Q: What does HSE06 give for Rb3LuCl6 in R-3?
A: The ΔHf is -2.26 eV atom⁻¹.

Task: estimate the PBEsol result for NbCrN in P4/nmm (-1% uniaxial strain along [001]) (remark: without LO-TO splitting).
Answer: top zone-centre optical mode 605 cm^-1

Task: estimate the EAM (force field) result for Zr4PdAu in I422.
Answer: volume 21.9 Å3/atom

Q: What does r²SCAN give for CrB2 in P63/mmc (remark: without LO-TO splitting)?
A: The top zone-centre optical mode is 1049 cm^-1.